Calculated properties

Within DFT (r2SCAN), a neutral Ca-on-La antisite in Ca2La2Ru [P4/mmm] (30-atom cell, from the pure elements) is found to have an E_form of 0.20 eV.
A neutral Al-on-Ag antisite in rhombohedral La3Ag2Al7 [R-3m] (48-site supercell, all Δμ = 0 relative to the elemental phases) was studied in DFT (r2SCAN), where its E_form equals 0.27 eV.
A neutral Te vacancy defect (next to 2 Hg and 2 Zn) in orthorhombic PbHgZn2Te4 [Pmm2] (32-site supercell, all Δμ = 0 relative to the elemental phases) was studied in DFT (r2SCAN), where its E_form equals 1.98 eV.
A neutral Se vacancy (site 1 of 3) in CaSn4Se5 [Immm] (30-atom cell, from the pure elements) was studied in r2SCAN+rVV10, where its E_form equals 3.09 eV.
Within DFT (r2SCAN), a neutral Ga-on-Pt antisite in LaPtGaN [P4/nmm] (32-atom cell, from the pure elements) is found to have an E_form of 1.17 eV.
Within DFT (PBEsol), the neutral O interstitial in tetragonal HfRh6Ga [P4/mmm] (32-site supercell, all Δμ = 0 relative to the elemental phases) is found to have an E_form of -0.92 eV.
A neutral Co-on-Si antisite in tetragonal Mn2CoSi [I4/mmm] (32-site supercell, all Δμ = 0 relative to the elemental phases) was studied in DFT (r2SCAN) (remark: doubtful: the cell may not be fully relaxed), where its E_form equals 1.32 eV.
The neutral Li interstitial in rhombohedral La2NiTiO6 [R-3] (30-site supercell, all Δμ = 0 relative to the elemental phases) was studied in DFT (PBEsol) (remark: not the ground state), where its E_form equals 1.31 eV.
A neutral C vacancy defect in orthorhombic V3SiC [Pnma] (40-site supercell, all Δμ = 0 relative to the elemental phases) was studied in DFT (r2SCAN), where its E_form equals 2.06 eV.
Within DFT-LDA, a neutral Ca vacancy defect in tetragonal Ca2ScRh7P3 [I-4m2] (26-site supercell, all Δμ = 0 relative to the elemental phases) (remark: doubtful: it includes the strain energy of another functional's geometry) is found to have an E_form of 4.51 eV.
Within r2SCAN+D3(BJ), the neutral Cu interstitial in trigonal Mg4CdZn3O8 [P3m1] (48-site supercell, all Δμ = 0 relative to the elemental phases) is found to have an E_form of 2.64 eV.
A neutral C interstitial in CaCo3B2 [P6/mmm] (36-atom cell, from the pure elements) was studied in DFT (r2SCAN), where its E_form equals 1.91 eV.
A neutral N vacancy defect (next to 2 Nb) in orthorhombic YNbN2 [Pnma] (32-site supercell, all Δμ = 0 relative to the elemental phases) was studied in PET-OMat-S (machine-learned potential), where its E_form equals 2.96 eV.
A neutral Te vacancy defect (site 2 of 5) in trigonal Pd4Te5S3 [P3m1] (36-site supercell, all Δμ = 0 relative to the elemental phases) was studied in DFT (r2SCAN) (remark: doubtful: it includes the strain energy of another functional's geometry), where its E_form equals 0.49 eV.
A neutral Zr vacancy defect in orthorhombic ZrTiGeSi3 [C222_1] (36-site supercell, all Δμ = 0 relative to the elemental phases) was studied in r2SCAN+SOC (remark: doubtful: it includes the strain energy of another functional's geometry), where its E_form equals 3.97 eV.
Within DFT (PBEsol), a neutral O vacancy defect (site 4 of 6) in monoclinic Rb3VCO8 [Cm] (26-site supercell, all Δμ = 0 relative to the elemental phases) is found to have an E_form of 4.63 eV.